{"formula": "KAlSeS", "sg": "P1", "xc": "TM", "electron band mass [m_e]": 0.31}
{"formula": "In4PbGe3Te4", "sg": "Pm", "case": "+2.25% biaxial strain in the (001) plane", "xc": "HSE06+D3(BJ)", "cell volume per atom [Å3/atom]": 32.0}
{"formula": "HfCuSiAs", "sg": "P4/nmm", "xc": "SCAN", "mean density of states in a window of roughly ±0.2 eV centred on E_F [states/eV per atom]": 0.164}
{"formula": "TiVInC", "sg": "P63mc", "xc": "LDA (VWN)", "mean density of states in a window of roughly ±0.2 eV centred on E_F [states/eV per atom]": 0.609}
{"formula": "Cu2HgPbSe2Te2", "sg": "C2", "case": "-1% uniaxial strain along [001]", "xc": "r2SCAN meta-GGA", "cell volume per atom [Å3/atom]": 28.2}
{"formula": "Co2Cu3", "sg": "R-3m", "xc": "r²SCAN+rVV10", "net magnetic moment μ [μB/atom]": 0.72}
{"formula": "Fe6CGe2", "sg": "P-62m", "xc": "MACE-MPA-0 (machine-learned potential)", "cell volume per atom [Å3/atom]": 11.0}
{"formula": "MgLaAgGa2", "sg": "I-4m2", "case": "on the lattice of MgLaAgSi2", "xc": "r2SCAN meta-GGA", "mean nearest-neighbour (NN) spacing [Å]": 2.677, "average Ga-site bond length (5 nearest neighbors) [Å]": 2.599}